DFT results

According to r2SCAN+rVV10 shifted to the HSE06 gap, Fr2VS2 (#72) has a na(589 nm) of 2.04, a n (E ∥ b, λ = 589 nm) of 2.06 and a refractive index at 589 nm for light polarized along c of 2.54.
According to r2SCAN+rVV10 shifted to the HSE06 gap, CsAmCl3 (P4/mbm) has a no(589 nm) of 1.95 and a refractive index at 589 nm for light polarized along c of 2.01.
At the r2SCAN shifted to the HSE06 gap level, Ag3RuBr2F6 (C2/m) shows a refractive index for 589 nm light polarised at an angle of 16° to the a-axis of 1.48, a n (E ∥ b, λ = 589 nm) of 1.80 and a refractive index at 16° from [001] at a wavelength of 589 nm of 2.06.
At the r2SCAN+U shifted to the HSE06 gap level, RbFeF4 (#57) shows a na(589 nm) of 1.57, a n (E ∥ b, λ = 589 nm) of 1.52 and a refractive index at 589 nm for light polarized along c of 1.53.
At the r2SCAN+rVV10 shifted to the HSE06 gap level, Sr2Ag2US6 (#12) shows a refractive index for 589 nm light polarised at an angle of 27° to the a-axis of 2.71, a n (E ∥ b, λ = 589 nm) of 3.09 and a refractive index at 14° from [001] at a wavelength of 589 nm of 3.48.
At the r2SCAN+rVV10 shifted to the HSE06 gap level, Cs2CuI8 (#2) shows a refractive index for 589 nm light polarised at an angle of 22° to the a-axis of 1.04, a refractive index at 47° from [001] at a wavelength of 589 nm of 1.86 and a n(589 nm) at 43° from the b axis of 4.37.
At the r2SCAN+rVV10 shifted to the HSE06 gap level, C9H14Br4 (#2) shows a n (E ∥ b, λ = 589 nm) of 1.73, a refractive index at 5° from [001] at a wavelength of 589 nm of 1.80 and an index of refraction at 589 nm approximately perpendicular to the bc-plane of 1.85.
At the r2SCAN+rVV10 shifted to the HSE06 gap level, RbGdHgS3 (Cmcm) shows a na(589 nm) of 2.43, a n (E ∥ b, λ = 589 nm) of 2.31 and a refractive index at 589 nm for light polarized along c of 2.54.
At the r2SCAN+U+rVV10 shifted to the HSE06 gap level, YAgMnCl6 (#163) shows a no(589 nm) of 1.89 and a refractive index at 589 nm for light polarized along c of 1.87.
At the r2SCAN+rVV10 shifted to the HSE06 gap level, C13H8CuN7S (#11) shows a n (E ∥ b, λ = 589 nm) of 1.51, a refractive index at 52° from [001] at a wavelength of 589 nm of 2.01 and a refractive index for 589 nm light polarised at an angle of 37° to the a-axis of 2.46.
At the r2SCAN shifted to the HSE06 gap+SOC level, Sr2BiTaO6 (P4mm) shows a no(589 nm) of 2.19 and a refractive index at 589 nm for light polarized along c of 2.83.
At the r2SCAN+U shifted to the HSE06 gap level, Li2NiF4 (Imma) shows a na(589 nm) of 1.44, a n (E ∥ b, λ = 589 nm) of 1.46 and a refractive index at 589 nm for light polarized along c of 1.46.
At the r2SCAN+U shifted to the HSE06 gap level, Na2MoReO6 (#14) shows a n (E ∥ b, λ = 589 nm) of 0.53, a na(589 nm) of 0.55 and a refractive index at 589 nm normal to the ab plane of 0.43.
According to r2SCAN+rVV10 shifted to the HSE06 gap, CsBiIn2Br6 (R3) has a no(589 nm) of 2.45 and a refractive index at 589 nm for light polarized along c of 2.50.
At the r2SCAN shifted to the HSE06 gap level, HfAt2O7 (Cmcm) shows a na(589 nm) of 2.08, a n (E ∥ b, λ = 589 nm) of 2.48 and a refractive index at 589 nm for light polarized along c of 2.28.
At the r2SCAN+U shifted to the HSE06 gap level, Ba2La2MnW2O12 (#166) shows a no(589 nm) of 2.36 and a refractive index at 589 nm for light polarized along c of 2.23.
According to r2SCAN+rVV10 shifted to the HSE06 gap, ordered Rb0.5K0.5Au2As (#82) has a no(589 nm) of 3.22 and a refractive index at 589 nm for light polarized along c of 6.06.
At the r2SCAN+rVV10 shifted to the HSE06 gap level, V4S9Br4 (#129) shows a no(589 nm) of 3.00 and a refractive index at 589 nm for light polarized along c of 2.36.
According to r2SCAN shifted to the HSE06 gap, NaLaCd2O4 (I4/mmm) has a no(589 nm) of 2.19 and a refractive index at 589 nm for light polarized along c of 2.21.
According to r2SCAN shifted to the HSE06 gap+SOC, monoclinic Bi2Te2O5(TeO3)2 has a refractive index at 14° from [001] at a wavelength of 589 nm of 2.29, a refractive index for 589 nm light polarised at an angle of 29° to the a-axis of 2.36 and a n (E ∥ b, λ = 589 nm) of 2.37. Measurements on Bi2Te2O5(TeO3)2 (chekhovichite, P21) find a refractive index of 2.45 (at 589 nm, least principal value).
According to r2SCAN+rVV10 shifted to the HSE06 gap, CdZn2Se3 (#9) has a refractive index at 5° from [001] at a wavelength of 589 nm of 2.77, a n (E ∥ b, λ = 589 nm) of 2.78 and an index of refraction at 589 nm approximately perpendicular to the bc-plane of 2.79.
According to r2SCAN shifted to the HSE06 gap, Y2AgAuO4 (#187) has a no(589 nm) of 2.32 and a refractive index at 589 nm for light polarized along c of 2.17.
At the r2SCAN+rVV10 shifted to the HSE06 gap level, Cs2Ce2S5 (#64) shows a na(589 nm) of 2.65, a n (E ∥ b, λ = 589 nm) of 3.03 and a refractive index at 589 nm for light polarized along c of 3.13.
According to r2SCAN+rVV10 shifted to the HSE06 gap, Pb2Sb2S5 (#62) has a na(589 nm) of 3.83, a n (E ∥ b, λ = 589 nm) of 5.30 and a refractive index at 589 nm for light polarized along c of 4.42.